1. bare β-Ga2O3(010), surface Ga atom (bonded to 3 O, and to 2 F of the adsorbate; 0.1 Å above the adsorbate-free surface's top heavy atom) beside reacted MoF6 (split into F4Mo (on Ga and O) and 2 × F (on Ga)), coverage 0.73 per nm²: PBEsol ΔSCF on r2SCAN+rVV10 geometries (remark: its lab check passed, but had no case like this; the surface is metastable, as it has a lower form; its calibration, in a metal, may not carry over; other products may be lower) binding energy Eb of the gallium 2p3/2 level with respect to the vacuum level of the surface without adsorbates (calibrated to one measured line) 1123.81 eV
2. amorphous HfO2 with 6.7 OH per nm², Ga atom (bonded to 3 Cl, and to O of the surface) of intact adsorbed GaCl3, coverage 0.84 per nm²: PBEsol ΔSCF on r2SCAN+rVV10 geometries (remark: its lab check passed, but had no case like this; one small patch, and a learned potential made the glass; its calibration, in a metal, may not carry over; a bond of the surface opens) binding energy Eb of the gallium 2p3/2 level with respect to the vacuum level of the surface without adsorbates (calibrated to one measured line) 1122.88 eV
3. α-cristobalite SiO₂(101) surface with 4.9 Cl atoms per nm², Ga atom (in C2H6Ga; bonded to 2 C, and to Cl of the surface) of reacted GaMe3 (split into C2H6ClGa (with Cl from the slab, with no bond to the surface) and CH3 (on Si)), adsorbed at a surface density of 0.61 × 10¹⁴ per cm²: PBEsol ΔSCF on r2SCAN+rVV10 geometries (remark: its lab check passed, but had no case like this; its calibration, in a metal, may not carry over; other products may be lower) binding energy Eb of the gallium 2p3/2 level with respect to the vacuum level of the surface without adsorbates (calibrated to one measured line) 1123.26 eV
4. bare, unpassivated (110) In₀.₅Ga₀.₅As, surface Ga atom (bonded to 3 As, and to F of the adsorbate; 0.5 Å below the adsorbate-free surface's top heavy atom) beside reacted SF6 (split into F3S (with no bond to the surface), F (on In), F (on As) and F (on Ga)), adsorbed at a surface density of 0.69 × 10¹⁴ per cm²: HSE06 ΔSCF on r2SCAN+rVV10 geometries (remark: its lab check passed, but had no case like this; the alloy is an ordered stand-in; its calibration, in a metal, may not carry over; other products may be lower) binding energy Eb of the gallium 2p3/2 level with respect to the vacuum level of the surface without adsorbates (calibrated to one measured line) 1121.94 eV